Simulation summary

| Formula | Space group | Theory | Elastic constant C44 [GPa] | Poisson's ratio (Hill average) | Longitudinal speed of sound in a polycrystal [km/s] | Transverse speed of sound in a polycrystal [km/s] | Elastic Debye temperature [K] |
|---|---|---|---|---|---|---|---|
| Sr2SnNbO6 | P4/mmm | SevenNet-0 (machine-learned potential) | 52.73 | 0.286 | 6.375 | 3.487 | 480.8 |
| Co3Ni5Ge2Si2 | P3m1, #156 | PET-OMat-S (machine-learned potential) | 48.36 | 0.380 | 5.664 | 2.489 | 373.1 |